DFT results

Si: the Si(001) surface with 3 Cl added and 2 Si removed, structure 7daeec by PBEsol => energy relative to the starting structure -0.36 eV
HfO2: monoclinic HfO2 with 2 N and 1 O added, structure efdc2d by PBEsol => energy relative to the starting structure -3.51 eV